Calculated properties

Compound	Space group	Method	Bulk modulus [GPa]
Ti$_3$Ru$_3$IrPt$_2$Sn$_3$	Imm2, No. 44	MACE-MPA-0 (machine-learned potential)	201
CuAgZn4Al2Se8	Cm	PET-OMat-S+D3(BJ) (machine-learned potential)	61